[PBEsol+SOC] GeSi₃C₃Sn in P3m1, uniaxial [0001] strain of -2%: calculated E_gap = 0.0 eV
[WC] FeCo₃Al₂ in P4/mmm, uniaxial [001] strain of +0.5% (remark: doubtful): spin polarization around the Fermi energy = 28.58 %